Crystal	Symmetry	Method	Fraction of daylight transmitted by a 10-nm-thick film [%]	Bandwidth of hyperbolic dispersion [eV]	Average interband contribution to Im(ε) in the 800–2500 nm range
AgMnSeF2	P4/mmm, No. 123	r²SCAN	95	0.42	2.8
Y3P2Se	P-3m1, No. 164	r²SCAN	65	0.15	9.3